Calculated properties

Calculations on an added Zn atom in CoSi2 (Fm-3m) (having taken the site of one Co, which it pushed off) with PBEsol (remark: not checked against measurements) yield an E_f − E_f,min for Zn sites, Co-rich limit bounded by zero native defect formation energy of 0.37 eV, an E_f − E_f,min for Zn sites, Si-rich limit bounded by zero native defect formation energy of 0.96 eV and an E_f − E_f,min for Zn sites at mid-range chemical potentials of 0.53 eV.